Calculations on Mn at the Cu position in 2H-CuYO<sub>2</sub> in P6<sub>3</sub>/mmc (1 out of 8) with r2SCAN+rVV10 (remark: doubtful: it includes the strain energy of another functional's geometry) yield a substitution energy of -0.49 eV.
With DFT-HSE06, we obtain for Hf substituting for Ti in SnB2TiO6 in R-3 (1 in 4) a substitution energy of -1.24 eV.
Calculations on HgNaPS<sub>4</sub>(100) surface in I-4 (12.7 Å thin film) with HISS (remark: doubtful: it includes the strain energy of another functional's geometry) yield a surface energy of 0.09 J/m2.
Calculations on the (110) surface of Ag2MnCr2S6 in C2/m (10.1 Å film) with WC (remark: doubtful: it includes the strain energy of another functional's geometry) yield a surface energy of 0.76 J/m2.
With DFT-HSE06, we obtain for ZnMg<sub>2</sub>O<sub>3</sub>(100) surface in P4/nmm (9.0 Å thin film) a theoretical smallest direct gap of 2.518 eV.
With DFT-HSE06, we obtain for Al<sub>3</sub>CoRhRu(11-20) surface in P3m1 (4.1 Å thin film) (remark: doubtful: it includes the strain energy of another functional's geometry) a surface energy of 2.15 J/m2.
With HSE12s, we obtain for CaCsBr<sub>3</sub>(100) surface in Cmcm (8.6 Å thin film) a theoretical smallest direct gap of 4.562 eV.
Calculations on CdKAs(100) surface in P4/nmm (9.0 Å thin film) with optB88-vdW (remark: doubtful: it includes the strain energy of another functional's geometry) yield a surface energy of 0.56 J/m2.